DFT results

At the r2SCAN+rVV10//rev-vdW-DF2 level, the reaction MoCp2* → Mo(cyclo[CCHCHCHCH])(Cp)* + H* on Mo(321) (remark: this method puts whole depositions too far uphill) shows a reaction energy (each species adsorbed separately) of -0.56 eV.
At the rev-vdW-DF2//r2SCAN+rVV10 level, the reaction O-H* + O-AlCl2* → (O)2AlCl* + HCl (later ligand exchange; following O-H* + AlCl3 → O-AlCl2* + HCl; the grafted Al is bonded to one O and one OH of the surface) on silicon (100)-(2×1) surface passivated with one OH and one H per dimer, OH groups in a line on one side of the dimer row (1.18 nm² cell) (remark: not checked against measurements) shows a reaction energy (to the separated products) of 1.41 eV, a reaction energy (to the adsorbed products, before desorption) of 0.87 eV and a desorption energy of the gaseous product of 0.54 eV.
At the r2SCAN+rVV10 level, the reaction [C4H7O]* + MoCl5 → Cl* + [C4H7O]MoCl4* at a full inhibitor layer of butanal (bound by butanal → C4H7O* + ½ H2; 3.8 per nm²) on clean (0001) surface of ruthenium (1.57 nm² cell) (remark: not checked against measurements) shows a reaction energy (from the separated reactants to the adsorbed products) of -3.46 eV.
According to r2SCAN+rVV10, the reaction Al-O + H2O → Al-OH + H-O of one molecule with one Al-O bond in Zr₂Al₂O₇ (amorphous) (lowest found in a search over such bonds) (remark: this method missed its lab check on reaction energies; a learned potential made the glass; the search is unsure in glasses with a metal; the attacked bond doesn't fully break) has a reaction energy (from the free gas and the empty glass, negative if favourable) of -0.86 eV.
According to r2SCAN+rVV10, the reaction CHO2* → H* + CO2 at a full inhibitor layer of HCOOH (bound by HCOOH → CHO2* + ½ H2; 6.7 per nm²) on clean (111) surface of copper (1.48 nm² cell) (remark: this method missed its lab check on layers' densities and losses; other bonds change too) has a reaction energy (to the adsorbed products) of 0.17 eV, a reaction energy (to the separated products) of 0.66 eV and a desorption energy of the gaseous product of 0.49 eV.
At the r2SCAN+rVV10//rev-vdW-DF2 level, the reaction cyclo[C(CH3)(SiH3)CHCHCHCH]* → (MeCp)* + SiH3* on Sc/Si-terminated ScSi(010) (axes c < a < b) (remark: not checked against measurements; the program warned about an electronic state) shows a reaction energy (each species adsorbed separately) of -1.26 eV.
At the PBE0-D3(BJ) on r2SCAN+rVV10 geometries level, the reaction Si-O + H2 → Si-H + H-O of one molecule with one Si-O bond in non-crystalline SiO₂ with 1 mol of OH per 6 mol of Si (simulation cell Si₃₆O₇₅H₆) (lowest found in a search over such bonds) (remark: the same calculation in r2SCAN+rVV10 missed its lab check on reaction energies; the glass is a bond-switching model) shows a reaction energy (from the free gas and the empty glass, negative if favourable) of 0.51 eV.
According to r2SCAN+rVV10//rev-vdW-DF2, the reaction Al(CH3CH(CH2)CH3)2(acac)* → Al(CH3CH(CH2)CH3)2* + acac* on Al-terminated RuAl(100) (acac: acetylacetonate) (remark: this method puts whole depositions too far uphill) has a reaction energy (each species adsorbed separately) of 1.82 eV.
According to RPBE//rev-vdW-DF2, Al(CH₃)₃Cl(a) + RhCl₂(a) → Al(CH₃)₂Cl(a) + Rh(CH₃)Cl₂(a) on a Rh(111) surface (remark: this method puts whole depositions too far uphill; a pose with a barely broken bond is lower) has a reaction energy (each species adsorbed separately) of -0.76 eV.
At the RPBE//r2SCAN+rVV10 level, the etch step *IrO2 + *O → IrO3(g) (the Ir is an adatom, and takes O from the terrace) on Ir(111) with 1.0×10¹⁴ cm⁻² O adsorbed on the terrace (1.02 nm² cell) (remark: not checked against measurements; the open-shell product is less sure) shows a reaction energy (to the separated products) of 2.33 eV and a desorption energy of the gaseous product of 1.42 eV.
At the optB88-vdW//rev-vdW-DF2 level, IrH(PF₃)₃(ads) → IrH(PF₃)₂(ads) + PF₃(ads) on mixed-terminated (Al/Ir) IrAl(110) (remark: this method puts whole depositions too far uphill) shows a reaction energy (each species adsorbed separately) of -0.79 eV.
At the r2SCAN+rVV10//rev-vdW-DF2 level, the CHNH* → CH* + NH* step on ruthenium/silicon-terminated CsCl-type RuSi(110) (remark: not checked against measurements) shows a reaction energy (each species adsorbed separately) of -0.26 eV.
At the rev-vdW-DF2//r2SCAN+rVV10 level, the reaction O-H* + WF6 → O-WF5* + HF on amorphous HfO2 with 6.7 OH per nm² (1.19 nm² cell) (remark: not checked against measurements; one patch of a glass that a learned potential made) shows a reaction energy (from the separated reactants to the adsorbed products) of -1.44 eV, a reaction energy (from the separated reactants to the separated products) of -0.78 eV and a desorption energy of the gaseous product of 0.65 eV.
According to HSE06-D3(BJ)//r2SCAN+rVV10, the reaction Cl* + H* → HCl(g) (recombinative desorption) at the two atoms of one dimer (Si-Cl and Si-H) on otherwise adsorbate-free Si₀.₂₅Ge₀.₇₅(001) 2×1 surface, epitaxially strained to Si (−3.0%) (2.36 nm² cell) (remark: not checked against measurements; one random arrangement of the alloy) has a reaction energy (to the separated products) of 2.78 eV, a reaction energy (to the adsorbed products, before desorption) of 2.32 eV and a desorption energy of the gaseous product of 0.46 eV.
At the optB88-vdW//rev-vdW-DF2 level, SiF₃N(CH₃)₂* → N(CH₃)₂* + SiF₃* on Si-terminated PtSi(011) (lattice parameters b < a < c) (remark: not checked against measurements) shows a reaction energy (each species adsorbed separately) of -0.80 eV.
According to r2SCAN+rVV10, the reaction MoCl4* + H2 → MoHCl3* + HCl on TiN(111), with a full layer of O in the places of the next N, and H on one O in three, carrying the product of O-H* + MoCl5 → O-MoCl4* + HCl (0.93 nm² cell) (remark: not checked against measurements; the precursor's own reaction is doubtful) has a reaction energy (from the separated reactants to the separated products) of 1.15 eV.
According to optB88-vdW//rev-vdW-DF2, SiH₃I* → SiH₃* + I* on Co/Si-terminated CoSi(100) (remark: not checked against measurements) has a reaction energy (each species adsorbed separately) of -0.01 eV.
According to optB88-vdW//rev-vdW-DF2, the reaction ZrI3* → ZrI2* + I* on Si-terminated ZrSi2(021) (axes c < a < b) (remark: this method puts whole depositions too far uphill) has a reaction energy (each species adsorbed separately) of -0.13 eV.
According to r2SCAN+rVV10//rev-vdW-DF2, the reaction Al(C2H5)Br2* → AlBr2* + C2H5* on Al-terminated Al3Ti(110) (remark: this method puts whole depositions too far uphill) has a reaction energy (each species adsorbed separately) of 0.31 eV.
According to rev-vdW-DF2//r2SCAN+rVV10, the reaction Hf(NMe2)4 → Hf(NMe2)3* + NMe2* (dissociative adsorption) on (2×1)-O/W(110) with 1/2 ML of O at 3-fold sites (1.13 nm² cell) (remark: not checked against measurements) has a reaction energy (from the separated reactants to the product) of -2.66 eV and a reaction energy (from the separated reactants to the product, at the best site found) of -3.05 eV.
At the optB88-vdW//r2SCAN+rVV10 level, the reaction O-H* + CoCp2 → O-Co(C5H5)* + CpH (CoCp2 = bis(cyclopentadienyl)cobalt) at a full inhibitor layer of (dimethylamino)trimethylsilane (bound by SiMe3(NMe2) + H* → SiC3H9* + C2H7N; 2.8 per nm²) on amorphous SiO2 with 4.1 OH per nm² (1.45 nm² cell) (remark: not checked against measurements; a spectator ligand has slipped on or left its metal; one patch of a glass that a learned potential made; the slab has a lower form) shows a reaction energy (from the separated reactants to the adsorbed products) of 2.08 eV.
According to r2SCAN+rVV10, the reaction Si-Si + NH3 → Si-NH2 + H-Si of one molecule with one Si-Si bond in Si₄₄O₆₆ model of amorphous SiOₓ with x = 1.5 (at one 2.33 Å bond picked as typical, with the attacked Si bonded to 3 O and 1 Si, and the leaving Si to 1 O and 3 Si at angles of 104°, 108° and 114° to the bond) (remark: this method missed its lab check on reaction energies; the glass is a bond-switching model) has a reaction energy (from the free gas and the empty glass, negative if favourable) of 0.09 eV.
At the r2SCAN+rVV10//rev-vdW-DF2 level, the reaction Al(Me-amd)(CH3)2* → Al(Me-amd)(CH3)* + CH3* on Al-terminated θ-CuAl2(001) (Me-amd: N,N'-dimethylacetamidinate) (remark: this method puts whole depositions too far uphill) shows a reaction energy (each species adsorbed separately) of 0.08 eV.
At the RPBE//rev-vdW-DF2 level, the surface reaction CH₃CH₂C(O)CCHCHC_ads → CH₃CH₂CO_ads + CCHCHC_ads over Co(0001) (remark: not checked against measurements) shows a reaction energy (each species adsorbed separately) of 0.10 eV.